DFT results

Task: estimate the ωB97X-D3(BJ) result for the product complex of the gas-phase ligand exchange Cu(dmap)2 + Zn(C2H5)2 → Cu(C2H5)(dmap) + Zn(C2H5)(dmap) (doublet; dmap: 1-dimethylamino-2-propoxide).
Answer: d(Zn–O) for the bond formed by the reaction 2.02 angstrom and MBO of the Zn–O bond that forms in the reaction 0.34